{"compound": "monoanion [Ni(C10H13N2O8)]⁻ in water solution", "system": "octahedral, triplet, ligand bound by 2 amine N and 4 carboxyl O, protonated at carboxyl O; ligand, in any protonation state: ethylenediaminetetraacetate", "method": "B3LYP-D4/C-PCM with 12 explicit outer waters", "mean length of the Ni–O bonds to the ligand's carboxyl donors [angstrom]": 2.069, "mean nickel–amine nitrogen bond length [angstrom]": 2.099, "count of donated hydrogen bonds to outer-sphere water": 1, "total number of HBs accepted from the outer solvating waters": 10}